First-principles data

Within HSE06+D3, a 2D sheet of TlCl2Br (Cm) (number of layers: 1) is found to have a cleavage energy of 0.1 J m⁻².

Within r2SCAN+rVV10, LaNi2O4 (I41/a) is found to have a highest spin magnetic moment among all atomic sites of 0.493 Bohr magnetons.